| Compound | Symmetry | System | Theory | Remark | Result |
|---|---|---|---|---|---|
| BiSbS$_{3}$ | R3m | - | PBE+D3 | - | ΔE$_{f}$ -0.3 eV/atom |
| HgZnSSe | R3m | +1.5% biaxial strain in the (0001) plane | DFT (LDA) | doubtful: the gap is so narrow that the bands may be crossed or inverted | theoretical band gap 0.1 eV |